Calculated properties

BuOH adsorbed on α-cristobalite SiO2(101) with 2.4 OSiMe3 and 2.4 OH per nm², molecularly adsorbed at 0.61 per nm² by rev-vdW-DF2//r²SCAN+rVV10 (remark: not checked against measurements; one of several forms of this termination) -> adsorption energy (negative if bound) -0.81 eV
TiAlN2 in I41/amd, Na on Ti's site, an ordered alloy by RPBE on r²SCAN geometries (remark: not checked against measurements) -> solution energy (against bulk Na and bulk Ti) 2.72 eV
argon–copper neutral-atom pair in isolation, lowest-energy electronic solution found, vs. two non-interacting atoms by scalar-relativistic r²SCAN (remark: not checked against measurements) -> interaction energy (1.1 Å apart) 44.83 eV, interaction energy (1.2 Å apart) 28.84 eV, interaction energy (1.3 Å apart) 18.34 eV, interaction energy (1.4 Å apart) 11.53 eV, interaction energy (1.5 Å apart) 7.170 eV, interaction energy (1.6 Å apart) 4.428 eV
reaction NbCp(CO)4* → Nb(cyclo[CCHCHCHCH])(CO)4* + H* on Si-terminated NbSi2(10-12) by rev-vdW-DF2 (remark: this method missed its lab check; the surface itself rearranges; the barrier may be far too high, as the path may not begin at the reactant's lowest pose; only an estimate, as no saddle converged) -> activation barrier from the adsorbed reactant 0.80 eV, energy of the transition state relative to the gas-phase reactant -0.79 eV
clean MgO(100), reaction Mg* + 2 CF3COOH(g) → Mg vacancy holding 2 H + Mg(CF3COO)2(g) at a top Mg atom (originally bonded to 5 O), surface area of 1.41 nm² per cell by HSE06-D3(BJ)//r²SCAN+rVV10 (remark: r2SCAN+rVV10 missed its lab check on which materials etch) -> overall reaction energy per atom removed 0.85 eV
Al/Sc-terminated Al₃Sc(111) with one Al atom 2.5 Å below the surface replaced by Sb by rev-vdW-DF2 (remark: this method missed its lab check on pure metals) -> substitution energy (Sb taken from gaseous SbH3 minus 3/2 H2, Al returned to solid Al) -1.29 eV, segregation energy (from the like site 4.9 Å deep, negative if this site is favored) -0.28 eV
ferroelectric Pca2_1 Hf₀.₅Zr₀.₅O₂(111) film sandwiched between Ru(0001) electrodes under short-circuit conditions, 6 cation planes thick, ordered alloy, at +2% biaxial strain, hcp Ru strained to fit the film, abrupt single-domain model, polarization counted from cubic fluorite, at the interface that the polarization points away from by r²SCAN+rVV10 (remark: not checked against measurements) -> areal density of contacts from the film's Hf to the electrode's Ru 14.9 per nm², shortest length of contacts from the film's Hf to the electrode's Ru 2.95 Å, mean length of contacts from the film's Hf to the electrode's Ru 3.38 Å
polar orthorhombic Hf₀.₅Zr₀.₅O₂ (space group 29) with cation-site Ba at 6.25% and compensating O vacancies on 3.12% of the O sublattice, single-domain (111) epitaxial film at +2% in-plane biaxial strain, single Hf₁₅Zr₁₅Ba₂O₆₂ SQS, 1 ∥ long axis, 3 ∥ polarization defined relative to the fluorite phase by r²SCAN+rVV10 (remark: not checked against measurements; the polar phase is strongly distorted; functionals disagree widely) -> piezoelectric constant e33 -1.47 C/m²